Simulation summary

1. gas-phase reaction Al(C2H5)2I + HI → Al(C2H5)I2 + C2H6: CCSD(T)//ωB97X-D3(BJ) (remark: the same calculation in ωB97M-V missed its lab check on activation energies; its basis overbinds saddles with such heavy atoms, so the barrier is probably too low) activation enthalpy at 298 K relative to the separated reactants on the singlet surface 5.3 kJ/mol
2. ScF3(100) at its sixfold site, reaction Sc* + 3 F* + H(Me2amd)(g) → Sc vacancy + ScF2(Me2amd)(g) + HF(g) (Me2amd = N,N'-dimethylacetamidinate) at a top Sc atom (originally bonded to 6 F), 1.62 nm² cell: ωB97M-V//r²SCAN+rVV10 (remark: r2SCAN+rVV10 missed its lab check on which materials etch; includes a rearrangement of the surface; the vacancy's form may be peculiar to r2SCAN+rVV10) ΔE_rxn per atom removed (overall reaction) 4.48 eV
3. Th substituting for Ir at the Σ9 (221)[1-10] symmetric tilt grain boundary in fcc Ir, one Th atom per 0.45 nm² of boundary, pulled along its normal at 0 K with the lateral lattice held, 76-site bicrystal 5.4 Å across at its narrowest with boundaries 13 Å apart, strain counted from the clean bicrystal's length, tension positive: PBEsol (remark: a rearranged structure's, as it has already given way in part) normal stress σ at a strain of 9% 18.2 GPa, normal stress σ at a strain of 12% 19.3 GPa, normal stress σ at a strain of 15% 23.3 GPa, normal stress σ at a strain of 15.75% 23.7 GPa, normal stress σ at a strain of 16.5% 23.2 GPa
4. In-Ga-Zn oxide (amorphous, 1:2:1 metal atomic ratio), O atom (neighbours Ga at 1.93 Å (which has 5 O), Ga at 1.95 Å (4 O), Zn at 1.98 Å (4 O), Zn at 2.16 Å (5 O)), defect-free quenched configuration #5, spectral broadening 1 eV, measured ZnO peak used as the energy calibration standard: r²SCAN with a full core hole (remark: such values missed their lab check; a learned potential made the glass) O K-edge absorption onset at a cross section of 0.25 Mb 532.58 eV, O K-edge XAS centroid (528–548 eV) 538.77 eV, 1st peak energy in O K-XANES (of 2 peaks) 535.3 eV, energy of the 2nd of 2 maxima in the oxygen K-edge X-ray absorption spectrum 537.4 eV
5. gaseous HfHCl3, name: trichlorohydridohafnium: binary-encounter-Bethe (BEB) theory on G0W0 levels//ωB97X-D3(BJ) (remark: not checked against measurements) maximum total ionisation cross section by electron impact 14.4 Å², energy of the electron-impact ionisation cross-section maximum 68 eV
6. HfZrO4 (hafnium zirconium oxide) (space group Pc, No. 7), pair made of substitutional C on the O site and substitutional La on the Zr site (C_O–La_Zr), polar orthorhombic phase, Hf and Zr in alternate (001) planes, charge +1, on the O site with 2 Hf at 2.13 to 2.25 Å and 2 Zr at 2.13 to 2.26 Å, atom: Hf with 6 O at 2.04 to 2.18 Å and 1 C at 2.38 Å, 2.4 Å from the defect: HSE06 ΔSCF on r²SCAN geometries (remark: such values missed their lab check, which had only other elements; the frozen core may make Hf's shifts 10 to 20% too large) change in hafnium 4f binding energy from its perfect-crystal value -0.33 eV
7. parallel two-layer stack of MgCl2 on ZrS2 during interlayer slip from the AbC AbC state to the AbC BcA state, stacking sequence read from the bottom up, capital letters denote anions, lattice-matched by strain: LDA (remark: not checked against measurements; the LDA lacks long-range dispersion) interlayer binding energy for AbC AbC stacking 8.55 meV/Å²
8. fluorinated anatase TiO2(101), with 5.2 terminal F and 5.2 bridging F per nm², O atom (bonded to H and C; donating an H bond to F) of intact adsorbed acetic acid, surface concentration Γ = 0.86 nm⁻²: r²SCAN+rVV10 bonded O–H distance 0.98 Å, bonded O–C distance 1.31 Å, H···F distance as donor D in D–H···F 1.67 Å, vertical position with respect to the top non-H surface atom prior to adsorption 1.9 Å